Task: estimate the HSE06-D3(BJ)//r2SCAN+rVV10 result for the reaction Al* + 3 F* + Zn(C2H5)2(g) → AlF2(C2H5)(g) + ZnF(C2H5)(g) at the added Al atom (originally bonded to 5 F) on α-AlF3(01-12) with one extra AlF3 formula unit (surface area of 1.92 nm² per cell) (remark: r2SCAN+rVV10 missed its lab check on which materials etch).
Answer: overall reaction energy per atom removed 3.71 eV